{"compound": "HfTi3C2N2", "space_group": "P4/mmm, tetragonal", "method": "GFN1-xTB (tight binding)", "elastic constant C44 [GPa]": 115.9, "ν (Hill average)": 0.269, "longitudinal sound velocity vl (polycrystalline) [km/s]": 7.098, "vt (polycrystal) [km/s]": 3.991, "ΘD (elastic) [K]": 612.9}
{"compound": "YCuOTe", "space_group": "P4/nmm", "method": "PET-OMAD-S (machine-learned potential)", "elastic constant C44 [GPa]": 20.24, "ν (Hill average)": 0.317, "longitudinal sound velocity vl (polycrystalline) [km/s]": 4.205, "vt (polycrystal) [km/s]": 2.177, "ΘD (elastic) [K]": 276.2}
{"compound": "RbKNaP", "space_group": "P6_3mc, hexagonal", "method": "PET-OMAD-S (machine-learned potential)", "elastic constant C44 [GPa]": 9.82, "ν (Hill average)": 0.252, "longitudinal sound velocity vl (polycrystalline) [km/s]": 3.481, "vt (polycrystal) [km/s]": 2.004, "ΘD (elastic) [K]": 209.8}
{"compound": "Ga5P2AsSb2", "space_group": "R3m", "method": "PET-MAD-S 1.6 (machine-learned potential)", "elastic constant C44 [GPa]": 35.00, "ν (Hill average)": 0.242, "HV (empirical estimate) [GPa]": 5.792, "longitudinal sound velocity vl (polycrystalline) [km/s]": 4.735, "vt (polycrystal) [km/s]": 2.762, "ΘD (elastic) [K]": 315.9}
{"compound": "BaCdCuAs2", "space_group": "I-4m2, tetragonal", "method": "PET-OMAD-S (machine-learned potential)", "elastic constant C44 [GPa]": 21.54, "ν (Hill average)": 0.319, "longitudinal sound velocity vl (polycrystalline) [km/s]": 3.573, "vt (polycrystal) [km/s]": 1.842, "ΘD (elastic) [K]": 217.2}
{"compound": "AgScSnO4", "space_group": "I-4, tetragonal", "method": "SevenNet-l3i5 (machine-learned potential)", "elastic constant C44 [GPa]": 17.02, "ν (Hill average)": 0.387, "longitudinal sound velocity vl (polycrystalline) [km/s]": 3.735, "vt (polycrystal) [km/s]": 1.602, "ΘD (elastic) [K]": 203.2}
{"compound": "Sn3SbO4F3", "space_group": "R3", "method": "SevenNet-l3i5 (machine-learned potential)", "elastic constant C44 [GPa]": 12.35, "ν (Hill average)": 0.180, "longitudinal sound velocity vl (polycrystalline) [km/s]": 2.343, "vt (polycrystal) [km/s]": 1.464, "ΘD (elastic) [K]": 175.9}
{"compound": "MgInCu3Ag", "space_group": "R3m, rhombohedral", "method": "PET-OMAD-S (machine-learned potential)", "elastic constant C44 [GPa]": 36.04, "ν (Hill average)": 0.325, "longitudinal sound velocity vl (polycrystalline) [km/s]": 4.340, "vt (polycrystal) [km/s]": 2.212, "ΘD (elastic) [K]": 297.5}
{"compound": "LiLuPdSn", "space_group": "F-43m, cubic", "method": "SG4", "elastic constant C44 [GPa]": 78.76, "ν (Hill average)": 0.258, "longitudinal sound velocity vl (polycrystalline) [km/s]": 4.247, "vt (polycrystal) [km/s]": 2.426, "ΘD (elastic) [K]": 307.4}
{"compound": "Ga2Al5P4As3", "space_group": "R3m, rhombohedral", "method": "PET-MAD-S 1.6 (machine-learned potential)", "elastic constant C44 [GPa]": 39.32, "ν (Hill average)": 0.250, "HV (empirical estimate) [GPa]": 6.693, "longitudinal sound velocity vl (polycrystalline) [km/s]": 6.212, "vt (polycrystal) [km/s]": 3.588, "ΘD (elastic) [K]": 426.7}
{"compound": "Ta2V2GeSi", "space_group": "P4mm", "method": "PET-MAD-S 1.6 (machine-learned potential)", "elastic constant C44 [GPa]": 106.0, "ν (Hill average)": 0.329}
{"compound": "LuTaN2", "space_group": "P6_3/mmc, hexagonal", "method": "HSE06", "elastic constant C44 [GPa]": 202.3, "ν (Hill average)": 0.208, "longitudinal sound velocity vl (polycrystalline) [km/s]": 6.296, "vt (polycrystal) [km/s]": 3.822, "ΘD (elastic) [K]": 556.7}